Computed values

3R graphite (C), at 4 GPa
functional: r²SCAN+rVV10
volumetric change: -6.527 %

AlGaSe5 (space group I-4), at 0.5 GPa
functional: r²SCAN
volumetric change: -2.076 %